chalcopyrite InGaP₂ (I4̄2d, No. 122)
functional: r2SCAN
vibrational frequency with the highest IR intensity: 331 cm⁻¹
IIR of the strongest band: 507 km/mol
infrared intensity sum: 1460 km/mol
highest longitudinal-optic (LO) polar mode frequency: 385 cm⁻¹
lab value: Ga0.5In0.5P (R3m): zone-centre LO phonon = 380 cm⁻¹ (film, GaP-like LO mode, spontaneously ordered alloy, approximate, Raman scattering)

Ba₂ZnF₆ (barium zinc fluoride) (Cmce, No. 64)
functional: r2SCAN
vibrational frequency with the highest IR intensity: 158 cm⁻¹
IIR of the strongest band: 330 km/mol
infrared intensity sum: 2040 km/mol
highest longitudinal-optic (LO) polar mode frequency: 506 cm⁻¹

BiScIn₂O₆ (bismuth scandium indium oxide) (R3, No. 146)
functional: r2SCAN
vibrational frequency with the highest IR intensity: 299 cm⁻¹
IIR of the strongest band: 2502 km/mol
infrared intensity sum: 10007 km/mol
highest longitudinal-optic (LO) polar mode frequency: 604 cm⁻¹

Zn₂Fe₂OTe₃ (P4̄m2, No. 115)
functional: r2SCAN and PBEsol+U
vibrational frequency with the highest IR intensity: 260 cm⁻¹
IIR of the strongest band: 1310 km/mol
infrared intensity sum: 2869 km/mol
highest longitudinal-optic (LO) polar mode frequency: 349 cm⁻¹

CaLaMgNbO₆ (Cm, No. 8)
functional: r2SCAN
vibrational frequency with the highest IR intensity: 277 cm⁻¹
IIR of the strongest band: 1623 km/mol
infrared intensity sum: 10642 km/mol
highest longitudinal-optic (LO) polar mode frequency: 775 cm⁻¹

Zr₂Pt₂AlBi intermetallic (I4̄2d, No. 122)
functional: r2SCAN
vibrational frequency with the highest IR intensity: 171 cm⁻¹
IIR of the strongest band: 334 km/mol
infrared intensity sum: 1174 km/mol
highest longitudinal-optic (LO) polar mode frequency: 293 cm⁻¹

BaEu₂PtO₅ (barium europium platinum oxide) (P4̄b2, No. 117)
functional: PBEsol+U
vibrational frequency with the highest IR intensity: 592 cm⁻¹
IIR of the strongest band: 1591 km/mol
infrared intensity sum: 7235 km/mol
highest longitudinal-optic (LO) polar mode frequency: 692 cm⁻¹

SrNbF₇ (strontium niobium fluoride) (P2₁/m, No. 11)
functional: r2SCAN
vibrational frequency with the highest IR intensity: 512 cm⁻¹
IIR of the strongest band: 664 km/mol
infrared intensity sum: 2896 km/mol
highest longitudinal-optic (LO) polar mode frequency: 686 cm⁻¹

WMo₃Se₂S₆ (P6̄m2, No. 187)
functional: r2SCAN+rVV10 and r2SCAN
vibrational frequency with the highest IR intensity: 294 cm⁻¹
IIR of the strongest band: 99.1 km/mol
infrared intensity sum: 201 km/mol
highest longitudinal-optic (LO) polar mode frequency: 467 cm⁻¹

Ba4Fe2S4I5 (I4/m)
functional: r2SCAN+rVV10 and HSE06
vibrational frequency with the highest IR intensity: 379 cm⁻¹
IIR of the strongest band: 487 km/mol
infrared intensity sum: 2022 km/mol
highest longitudinal-optic (LO) polar mode frequency: 387 cm⁻¹

AgAl₃As₂Te₂ (P4̄m2, No. 115)
functional: r2SCAN+rVV10 and r2SCAN
vibrational frequency with the highest IR intensity: 336 cm⁻¹
IIR of the strongest band: 1188 km/mol
infrared intensity sum: 2159 km/mol
highest longitudinal-optic (LO) polar mode frequency: 381 cm⁻¹

Cd2OS (I-42d)
functional: r2SCAN
vibrational frequency with the highest IR intensity: 245 cm⁻¹
IIR of the strongest band: 689 km/mol
infrared intensity sum: 1909 km/mol
highest longitudinal-optic (LO) polar mode frequency: 447 cm⁻¹